DFT results

When BiBr [C2/m] is calculated with PBE+D3(BJ), the highest Γ-point phonon frequency of the simulation cell is 146.9 1/cm. We ran DFT-PBE on the (010) surface of Ba2AlAs [Amm2] (5.1 Å film) and found that its electron work function is 2.4 eV. We ran MACE-MPA-0+D3(BJ) (machine-learned potential) on a 2D sheet of Al$_{2}$ZnS$_{4}$ [R3m] (thickness 1 layer) and found that its cleavage energy E$_{cl}$ is 0.6 J/m². When the (010) surface of SnSiO4 [P21212] (9.8 Å film) is calculated with WC, the ionization potential is 6.9 eV.